Computed values

When orthorhombic Pb3CdSe4 (Amm2) (at 1 GPa) is calculated with r2SCAN+rVV10, the unit-cell edge length a is 8.661 Å, the cell parameter along the b axis is 4.128 Å, the c-axis lattice parameter is 11.98 Å, the theoretical density is 8.141 g cm⁻³, the mean nearest-neighbour distance is 2.800 Å and the minimum distance from Se to its nearest neighbors is 2.668 Å. We ran DFT (r2SCAN) on V12Sn2SiGe (Fm-3) and found that its formation energy is -0.25 eV per atom.